Simulation summary

| crystal | symmetry | system | theory | remark | result |
|---|---|---|---|---|---|
| EuIrSn2 | Cmcm, orthorhombic | (001) surface, film 15.0 angstroms in thickness | PBEsol | - | work function 3.98 eV |
| Sn3Ge3S4Se8 | - | ultrathin sheet | PBEsol | - | electron affinity 5.51 eV |
| Hf2Zr2N3 | C2/m | - | r2SCAN | - | formation energy -1.69 eV/atom |
| HfMnIr2 | Fm-3m, cubic | (110) surface, film 4.4 angstroms in thickness | PBEsol | - | density of states within about 0.2 eV of the Fermi level 0.776 states/eV per atom; spin polarisation near the Fermi level 19.66 %; largest spin moment on one atom 3.572 μB |
| TaAsO5 | P4/n | - | HSE06 | - | calculated band gap 5.64 eV |
| BaAl2Se2Te2 | Cccm | P substituting for Se, 1 in 8 | Hartree-Fock | doubtful: the run may have ended in a false, metastable or unconverged electronic or spin state | calculated widest gap near the Fermi level 1.297 eV; calculated gap between filled and empty levels 0.000 eV |
| Pd2Te | I4/mmm | (001) surface, 8.2 Å film | r2SCAN | - | calculated band gap 0.00 eV |
| Mg3Cd2Zn3O8 | P3m1, trigonal | V(O)⁰ (site 6 of 8), 64 atoms per supercell | PBE0-1/3 | - | calculated widest gap near the Fermi level 2.269 eV; calculated gap between filled and empty levels 2.269 eV |
| PtTe2 | P-3m1 | Nb substituting for Pt, 16.7% Nb | r2SCAN | - | lattice constant a 3.961 Å; lattice constant c 6.006 Å; mean distance from the doped site to its 6 nearest neighbours 2.828 Å; change in volume per atom 5.659 % |
| MgLaPdAg | R3m, rhombohedral | - | r2SCAN | - | formation energy -0.53 eV/atom |
| CsCl-type HfRu | - | - | PBEsol | - | density of states within about 0.2 eV of the Fermi level 0.230 states/eV per atom; mean Fermi velocity 7.219 10⁵ m/s |
| Pu2Pt2In | P4/mbm, tetragonal | (100) surface, film 3.8 angstroms in thickness | r2SCAN | not the ground state | density of states within about 0.2 eV of the Fermi level 1.143 states/eV per atom; spin polarisation near the Fermi level 64.37 %; largest spin moment on one atom 5.358 μB |
| Ni8PdAuSn2 | P-1 | - | BEEF-vdW | - | density of states within about 0.4 eV of the Fermi level 1.318 states/eV per atom |
| ScZn2 | P6/mmm | (11-20) surface, 6.4 Å film | LDA | - | work function 4.32 eV |
| PbSnSeTe | Pmm2, orthorhombic | - | PBEsol | - | volume 29.8 Å³/atom |
| orthorhombic VIr | - | (100) surface, film 8.6 angstroms in thickness | HSE06 | doubtful: it includes the strain energy of another functional's geometry | surface energy 3.71 J/m2 |
| Cd3HgS3Se | Cm, monoclinic | (010) surface, film 6.3 angstroms in thickness | PBEsol | - | ionization energy 5.92 eV |
| Y4N2Te3 | C2/m | (010) surface, 6.1 Å film | AM05 | - | electron affinity 3.15 eV |
| SrPtSb | P-6m2, hexagonal | (11-20) surface, film 4.5 angstroms in thickness | r2SCAN | - | work function 3.82 eV |
| MgZn3S4 | P-43m, cubic | As(S), 1/16 substitution | LDA | - | net spin moment of the cell 0.999 μB; largest spin moment on one atom 0.506 μB |
| Sc2Cu6Ge | C2/m | - | SevenNet-0 (machine-learned potential) | doubtful: it relaxed to a cell whose proportions differ from the given one's by over 8% | shear modulus (Hill average) 24.33 GPa; Young's modulus (Hill average) 67.75 GPa; highest zone-centre vibration of the computed cell 303.5 cm⁻¹; Poisson's ratio (Hill average) 0.392; longitudinal speed of sound in a polycrystal 4.471 km/s; transverse speed of sound in a polycrystal 1.883 km/s |
| RuO2 | C2/m | - | r2SCAN | - | shortest distance between two atoms 1.909 Å |
| Pb4SnS4Se | Cm, monoclinic | (010) surface, film 4.2 angstroms in thickness | HSE06 | - | electron affinity 2.95 eV |
| ScIn2N3 | P-3m1 | - | PBEsol | - | mean electron effective mass 0.16 m_e |